Computed values

HSE06-D3//r2SCAN+rVV10 gives CO2 on F- and NH-terminated β-Si3N4(0001) (6.0 and 6.0 per nm², respectively) (intact molecule, surface coverage 0.67 nm^-2) (remark: not checked against measurements) a ΔE_ads (negative means binding) of -0.23 eV. ωB97M-V//r2SCAN+rVV10 gives N2/Si(100)-p(2×2), clean surface with buckled dimers (intact molecule, surface coverage 0.85 nm^-2) (remark: the same calculation in r2SCAN+rVV10 missed its lab check) a ΔE_ads (negative means binding) of -0.07 eV. HSE06-D3//r2SCAN+rVV10 gives CHF3 adsorbate on non-crystalline SiO2 with an areal density of 4.1 OH groups per nm² (intact molecule, surface coverage 0.69 nm^-2) (remark: the same calculation in r2SCAN+rVV10 missed its lab check; one small patch, and a learned potential made the glass; the surface is metastable, as it has a lower form) a ΔE_ads (negative means binding) of -0.35 eV. RPBE-D3//r2SCAN+rVV10 predicts that GaMe3 adsorbed on hydroxylated monoclinic HfO2(-111), with 2.3 terminal OH, 2.3 bridging OH and 2.3 H2O per nm² (intact molecule, surface coverage 0.76 nm^-2) (remark: not checked against measurements; a bond of the surface opens) has a ΔE_ads (negative means binding) of -0.75 eV. r2SCAN+rVV10 gives NO on free-standing monolayer MoS2 with 1/16 of the top-layer S atoms removed (intact molecule, surface coverage 0.72 nm^-2) (remark: not checked against measurements) a ΔE_ads (negative means binding) of -2.69 eV. ωB97M-V//r2SCAN+rVV10 gives neopentane adsorbed on hydroxylated α-Al2O3(0001), with 15.3 bridging OH per nm² (coverage 0.73 per nm², intact) (remark: not checked against measurements) a ΔE_ads (negative means binding) of -0.42 eV. rev-vdW-DF2 predicts that SiMe4 adsorbed on bare W(110) (coverage 0.88 per nm², intact) (remark: the same calculation in r2SCAN+rVV10 missed its lab check) has a ΔE_ads (negative means binding) of -0.42 eV. r2SCAN+rVV10 predicts that atomic O adsorbed on GaAs(110), with one OH on each top Ga and one H on each top As (coverage 0.74 per nm²) (remark: not checked against measurements; the surface is metastable, as it has a lower form; at best metastable, as a reacted form is lower in r2SCAN+rVV10; a bond of the surface opens) has a ΔE_ads (negative means binding) of -4.43 eV and an adsorption energy per half O2 molecule consumed, free O2 as reference of -1.59 eV. rev-vdW-DF2//r2SCAN+rVV10 gives Ru(EtCp)2 adsorbed on bare monoclinic ZrO2(-111) (coverage 0.75 per nm², intact) (remark: not checked against measurements) a ΔE_ads (negative means binding) of -0.97 eV. RPBE//rev-vdW-DF2 gives N2H4(ads) on Rh(111) with an initial acetylacetonate coverage of 1.9 per nm² (1.57 nm² cell, acac: acetylacetonate) (remark: the same calculation in rev-vdW-DF2 missed its lab check on clean surfaces) a binding energy to the surface (negative if bound) of -0.78 eV. RPBE//rev-vdW-DF2 predicts that F(ads) on Mo(321) predosed with F to 5.4 atoms per nm² (surface cell area 1.11 nm²) (remark: the same calculation in rev-vdW-DF2 missed its lab check on clean surfaces) has a binding energy to the surface (negative if bound) of -4.50 eV and an adsorption energy penalty vs. the clean surface (positive = weaker binding) of 0.86 eV. optB88-vdW//rev-vdW-DF2 predicts that SiH3Cl/NiSi(010) (Ni/Si-terminated, axis convention b < a < c) (remark: the same calculation in rev-vdW-DF2 missed its lab check; some starts fell apart, so it may be short-lived) has a binding energy to the surface (negative if bound) of -0.85 eV and a formation energy relative to SiH4(g), HCl(g) and H2(g) of -1.63 eV. ωB97M-V//r2SCAN+rVV10 gives HNMe2 adsorbed on bare hexagonal La2O3(0001) (intact molecule, surface coverage 0.83 nm^-2) a ΔE_ads (negative means binding) of -0.92 eV. RPBE-D3//r2SCAN+rVV10 gives W(CO)6 on clean MgO(100) (intact molecule, surface coverage 0.71 nm^-2) (remark: not checked against measurements) a ΔE_ads (negative means binding) of -0.22 eV. r2SCAN+rVV10 gives SOCl2 adsorbed on bare anatase TiO2(101) (coverage 0.86 per nm², intact) (remark: not checked against measurements) a ΔE_ads (negative means binding) of -0.83 eV. r2SCAN+rVV10//rev-vdW-DF2 predicts that SiH2Cl2 adsorbed on the Cl-precovered (8.5 nm⁻²), Co/Si-terminated CoSi(100) surface (surface cell area 1.17 nm²) (remark: the same calculation in rev-vdW-DF2 missed its lab check on clean surfaces; the surface itself rearranges; it may split as it lands; the slab's lower magnetic state isn't used) has a binding energy to the surface (negative if bound) of -0.33 eV. rev-vdW-DF2 gives CoCp2 adsorbed on bare Co(0001) (intact molecule, surface coverage 1.19 nm^-2) (remark: the same calculation in r2SCAN+rVV10 missed its lab check; partly dissociated, with a bond stretched by over 18%; at best metastable, as a reacted form is lower in r2SCAN+rVV10) a ΔE_ads (negative means binding) of -1.70 eV. RPBE//rev-vdW-DF2 predicts that NH3 adsorbed on the Ru(0001) surface with 1.9 preadsorbed Cp ligands per nm² (surface cell area 1.59 nm²) (remark: the same calculation in rev-vdW-DF2 missed its lab check on clean surfaces) has a binding energy to the surface (negative if bound) of -0.20 eV. ωB97M-V//r2SCAN+rVV10 gives AlMe3 adsorbed on GaN(0001), with three F for every four top Ga atoms (intact molecule, surface coverage 0.95 nm^-2) (remark: not checked against measurements; the slab has an unscreened polarization field; counts from the monomer, though the vapour can be largely dimers; at best metastable, as a reacted form is lower in r2SCAN+rVV10; a bond of the surface opens) a ΔE_ads (negative means binding) of -3.40 eV. rev-vdW-DF2 gives Al(acac)Cl2 adsorbed on Al/Sc-terminated Al3Sc(111) (acac: acetylacetonate) (remark: this method missed its lab check) a binding energy to the surface (negative if bound) of -1.88 eV and a ΔE_form, energy zero set by solid Al and CH4, H2O, HCl and H2 gases of -0.79 eV. optB88-vdW//rev-vdW-DF2 predicts that AlCpCl2 adsorbed on Al/Ni-terminated NiAl(110) (remark: the same calculation in rev-vdW-DF2 missed its lab check) has a binding energy to the surface (negative if bound) of -1.77 eV and a formation energy referenced to solid Al and gas-phase CH4, HCl and H2 of 1.65 eV. optB88-vdW//rev-vdW-DF2 predicts that Mo(N(CH3)2)4 adsorbed on Si-terminated tetragonal MoSi2(112) (remark: the same calculation in rev-vdW-DF2 missed its lab check; some starts fell apart, so it may be short-lived) has a binding energy to the surface (negative if bound) of -1.84 eV and a formation energy referenced to solid Mo and gas-phase CH4, NH3 and H2 of 6.99 eV. HSE06-D3//r2SCAN+rVV10 gives oxygen adatom on amorphous InGaZnO4 with a surface OH density of 6.9 per nm² (areal density of adsorbates: 0.86 nm⁻²) (remark: not checked against measurements; one small patch, and a learned potential made the glass; the surface is metastable, as it has a lower form; a bond of the surface opens) a ΔE_ads (negative means binding) of -2.09 eV and an adsorption energy per half O2 molecule consumed, free O2 as reference of 0.63 eV. RPA+rSE@PBEsol//r2SCAN+rVV10 predicts that SiCl4 over fluorinated β-Ga2O3(010) bearing F at 2.9 nm⁻² in terminal and 8.7 nm⁻² in bridging sites (intact molecule, surface coverage 0.73 nm^-2) (remark: not checked against measurements; the surface is metastable, as it has a lower form; at best metastable, as a reacted form is lower in r2SCAN+rVV10) has a ΔE_ads (negative means binding) of -0.66 eV.